Computed values

amorphous SiO2 slab bearing 4.1 OH per square nanometer of surface, band of the antisymmetric deformation of CH3 bonded to O (4 modes per cell) at the reacting site after the step O-H* + O-Hf(OMe)3* → (O)2Hf(OMe)2* + MeOH (earlier: Hf(OMe)4 monomer binds at O-H and loses OMe as MeOH), cell covering 1.5 square nanometres by GGA-PBEsol (remark: not checked against measurements; one small patch, and a learned potential made the glass; the product may have lower forms) -> per-cell infrared absorption intensity for light polarized normal to the surface 9.1 km/mol